First-principles data

Q: What does PET-OMat-S (machine-learned potential) give for Hf<sub>3</sub>SiO<sub>8</sub> (P2/m, #10)?
A: The volume per atom is 12 Å^3/atom.

Task: estimate the PBE+D3(BJ) result for ordered MoSSe<sub>0.25</sub>Te<sub>0.75</sub> (Pm, #6) (+1% biaxial strain in the (001) plane, other dimensions held).
Answer: electron band mass 0.69 m_e

Task: estimate the r2SCAN meta-GGA result for FeSi-type OsSi.
Answer: bulk modulus B<sub>0</sub> 225 GPa

Q: What does SevenNet-0 (machine-learned potential) give for PdNi<sub>7</sub> (Pmmm, #47) (+1.5% biaxial strain in the (001) plane)?
A: The volume per atom is 12 Å^3/atom.

Q: What does r2SCAN+rVV10 give for Mo<sub>3</sub>CrN<sub>4</sub> (C2/m, #12) (+1.5% uniaxial strain along [0001])?
A: The net spin moment is 0.0 μB/atom.

Task: estimate the DFT (PBEsol) result for 3C-SiC (+1% biaxial strain in the (111) plane).
Answer: strain energy per atom 3.568 meV per atom and avg. in-plane stress (+ = tension) 5.691 GPa

Task: estimate the MACE-MPA-0 (machine-learned potential) result for SrAl<sub>2</sub>TiO<sub>6</sub> (P4/mmm, #123).
Answer: elastic stiffness constant C<sub>44</sub> 89.59 GPa

Q: What does WC give for Cu2InScO4 (P-3m1)?
A: The G<sub>H</sub> is 34.90 GPa, the Hill-averaged Young's modulus is 96.60 GPa, the elastic stiffness constant C<sub>11</sub> is 191.5 GPa, the elastic stiffness constant C<sub>12</sub> is 75.15 GPa and the elastic stiffness constant C<sub>13</sub> is 107.1 GPa.

Task: estimate the PBE+U result for quadruple perovskite CaCu<sub>3</sub>Cr<sub>4</sub>O<sub>12</sub>.
Answer: largest local spin magnetic moment μ<sub>spin</sub> 2.790 Bohr magnetons

Task: estimate the DFT (PBEsol) result for IrPtO<sub>4</sub> (Cmmm, #65).
Answer: calculated energy band gap 0.0 eV

Q: What does SevenNet-0 (machine-learned potential) give for ordered Mg<sub>3</sub>Sb<sub>1.5</sub>As<sub>0.5</sub> (R-3m, #166)?
A: The volume per atom is 28 Å^3/atom.

Task: estimate the DFT-LDA result for Ge2SiN4 (Imma) (+1.8% shear strain between [001] and [100]).
Answer: electron band mass 0.38 m_e

Task: estimate the DFT (PBEsol) result for HfNiGe2 (Pmn21).
Answer: lattice constant a 3.877 Å, unit-cell parameter b 5.974 Å, c-axis lattice parameter 5.401 Å, calculated density 10.15 g cm⁻³, avg. NN distance r<sub>NN</sub> 2.465 Å and minimum first-shell distance around Hf 2.679 Å

Q: What does optB88-vdW give for Ta<sub>3</sub>SbO<sub>10</sub> (Pmm2, #25) (+1.2% uniaxial strain along [001])?
A: The calculated energy band gap is 0.9 eV.

Task: estimate the DFT (PBEsol) result for TiSiGe (C2/m, #12) (-1.2% biaxial strain in the (001) plane).
Answer: near-Fermi-level density of states (DOS, window half-width ≈ 0.4 eV) 0.320 states/eV per atom, strain energy per atom 3.961 meV per atom and avg. in-plane stress (+ = tension) -3.088 GPa

Task: estimate the revTPSS result for ScGa<sub>2</sub>AlO<sub>6</sub> (R3, #146).
Answer: calculated energy band gap 3.7 eV

Task: estimate the DFT (PBEsol) result for CaPbHf<sub>2</sub>O<sub>6</sub> (P4/mmm, #123).
Answer: calculated E<sub>g</sub>^dir 2.979 eV

Q: What does DFT (PBEsol) give for a 2D form of GeS (+0.8% uniaxial strain in its plane, at right angles to a shortest lattice vector)?
A: The IP is 4.6 eV.

Q: What does rev-vdW-DF2 give for CaCl2 (R-3m)?
A: The lowest optical phonon frequency at Γ (imaginary shown as negative) is 165.8 cm^-1.

Q: What does Stillinger-Weber (force field) give for ordered CdS<sub>0.5</sub>Se<sub>0.5</sub> (P6<sub>3</sub>mc, #186) (on the lattice of Hg2SSe) (remark: without LO-TO splitting)?
A: The highest phonon wavenumber at q = 0 (without LO–TO splitting) is 359 cm^-1.

Q: What does DFT-LDA give for WBiBr (P-6m2, #187)?
A: The near-Fermi-level density of states (DOS, window half-width ≈ 0.2 eV) is 0.846 states/eV per atom.

Task: estimate the MACE-MPA-0 (machine-learned potential) result for ordered In<sub>0.5</sub>GaAl<sub>0.5</sub>O<sub>3</sub> (Cm, #8).
Answer: bulk modulus B<sub>0</sub> 141 GPa

Task: estimate the MACE-MPA-0 (machine-learned potential) result for CoNi<sub>4</sub>Si<sub>10</sub> (I4/m, #87) (-1% biaxial strain in the (001) plane).
Answer: volume per atom 13 Å^3/atom

Task: estimate the PET-OMat-S (machine-learned potential) result for NaCu<sub>2</sub> (Fd-3m, #227).
Answer: lowest optical phonon frequency at Γ (imaginary shown as negative) 118.5 cm^-1

Q: What does DFT (PBE) give for ordered Ta<sub>0.25</sub>Nb<sub>0.75</sub>C (P-6m2, #187)?
A: The near-Fermi-level density of states (DOS, window half-width ≈ 0.2 eV) is 0.499 states/eV per atom.

Task: estimate the Tersoff (force field) result for ordered Si<sub>0.5</sub>Ge<sub>0.5</sub> (R-3m, #166) (+2% uniaxial strain along [11-20]).
Answer: strain energy per atom 3.832 meV per atom and tension-positive uniaxial stress 2.887 GPa

Q: What does DFT (PBEsol) give for HgBi<sub>2</sub>TiO<sub>6</sub> (P4mm, #99)?
A: The calculated energy band gap is 1.8 eV.

Task: estimate the DFT (PBEsol) result for NiHg4 (Im-3m) (at 1.5 GPa).
Answer: near-Fermi-level density of states (DOS, window half-width ≈ 0.2 eV) 0.259 states/eV per atom

Q: What does PET-OMAD-S (machine-learned potential) give for Li<sub>7</sub>NbO<sub>6</sub> (R3, #146)?
A: The bulk modulus B<sub>0</sub> is 95 GPa.

Q: What does r2SCAN meta-GGA give for Mg3Cd2Zn3Te8 (Cmm2)?
A: The calculated E<sub>g</sub>^dir is 1.971 eV.

Q: What does PBE0 give for Sc2InGaO6 (R3) (R3 order with 12% unlike pairs)?
A: The calculated energy band gap is 5.3 eV.

Task: estimate the MEAM (force field) result for D022 VPt3 (I4/mmm) (-3% uniaxial strain along [110], other dimensions held).
Answer: strain energy per atom 18.22 meV per atom and tension-positive uniaxial stress -14.10 GPa